Simulation summary

Calculations on a surface Zn atom (bonded to 4 O, and to F of the adsorbate; 1.1 Å below the adsorbate-free surface's top heavy atom) beside reacted ClF3 (split into ClF2 (on O and Zn) and F (on Zn)) on hydroxylated wz-ZnO(0001) (5.6 μ-OH nm⁻²) (surface coverage 0.92 nm⁻²) with r²SCAN+rVV10 (remark: the slab has an unscreened polarization field; other products may be lower) yield a minimum Zn–O bond length of 1.98 Å, a d_max(Zn–O) of 2.19 Å and a distance from surface Zn to the bonded F atom of the adsorbate of 2.09 Å.